DFT results

Formula  Symmetry  Functional  Shear elastic modulus [GPa]  Young's modulus [GPa]
Ba₂GaHP₄O₁₄  P1̄  r2SCAN+rVV10  34  89
Li5RhZn2  Pbam  DFT (r2SCAN)  15  39
FeAu  P4/mmm  DFT (r2SCAN)  49  134
Ag2MgMnO4  P2/m  r2SCAN+U  48  129
Sc2MnFe3  R-3m  DFT (r2SCAN)  53  135
Th₃AsSe₂  C2/c  r2SCAN+rVV10  36  98
Sm₃SbO₃  C2/m  DFT (r2SCAN)  44  115
KPtIn₃  I4mm  r2SCAN+rVV10  12  32
ZnFeGe₂O₆  C2/c  r2SCAN+U  51  132
Gd2NBr3  P-1  DFT (r2SCAN)  12  31
Y₄Ge₃  I4̄3d  r2SCAN+rVV10  48  118
Ti₈ON₄  P4̄m2  DFT (r2SCAN)  88  232
LiMgNbO₄  P4₃22  DFT (r2SCAN)  51  134
half-Heusler TiPdSn  F-43m  DFT (r2SCAN)  53  141
BiInO₄  Cmmm  r2SCAN+rVV10  64  170
HoZr₂Pb  Cmcm  DFT (r2SCAN)  46  115
black dioptase (CuSiO₃)  -  DFT (r2SCAN)  35  93
Sc₅Cu₂Sb  I4/mcm  DFT (PBEsol)  30  79
ScNiGa  C2/m  DFT (r2SCAN)  40  108
MgAuF₅  P1̄  DFT (r2SCAN)  22  56
ordered AgAlSe₁.₅S₀.₅  C2  r2SCAN+rVV10  18  49
Tb₂Pd₅Ge₂  C2/m  DFT (r2SCAN)  46  123
Ga₃O₃(AsO₄)  R3m  DFT (r2SCAN)  66  175
La₂Fe₂Ge₂N  C2/m  DFT (r2SCAN)  44  113